First-principles data

DFT (r2SCAN) run on Nb6WBi (F4132), (311) surface finished: γ_surf = 2.07 J m-2
r2SCAN+rVV10 run on rubidium thallium iodide (Rb3TlI4) (No. 166) finished: modulus of rigidity = 6 GPa, Young's modulus (Y) = 16 GPa
DFT (r2SCAN) run on praseodymium zinc manganese nitride (PrZn3MnN4) (No. 1) (remark: 4f moments left out) finished: maximum local magnetic moment = 3.57 μB, saturation magnetization = 0.00 T, energy change from FM to the most stable non-FM ordering = -95.6 meV per magnetic atom
DFT (r2SCAN) run on Ti2Cu3Al intermetallic (No. 194) finished: calculated density = 6.24 g/cc, signed distance to the hull of all other phases (positive above) = -3 meV per atom, E_coh = 4.38 eV atom⁻¹, N(EF) = 0.56 per eV per atom
r2SCAN+rVV10 run on scandium tantalum sulfide (Sc2TaS5) (No. 13) finished: theoretical E_gap = 0.00 eV
DFT (r2SCAN) run on Sr5Be10Sc4O21 (Imm2) finished: ΔHf = -3.08 eV atom⁻¹
DFT (r2SCAN) run on Nb2Fe (Pmmm) finished: calculated density = 8.44 g/cc, signed distance to the hull of all other phases (positive above) = 85 meV per atom, E_coh = 5.78 eV atom⁻¹, N(EF) = 0.81 per eV per atom
r2SCANh run on barium hafnium selenide (BaHfSe3) (No. 185) finished: ΔHf = -1.95 eV atom⁻¹